DFT results

We ran LDA on Mg₃Zn₂O₅ in C2/m, monoclinic and found that its formation energy from the elements is -2.53 eV/atom. We ran optB88-vdW on Hf3ZrN4 in Pm-3m (remark: doubtful: it includes the strain energy of another functional's geometry) and found that its formation energy from the elements is -2.15 eV/atom. We ran PBEsol on NiAgIn₄ in I422, tetragonal (remark: doubtful: it includes the strain energy of another functional's geometry) and found that its formation energy from the elements is -0.03 eV/atom. When Li2ClBr in P4/mmm is calculated with PBE+D3(BJ), the formation energy from the elements is -1.85 eV/atom.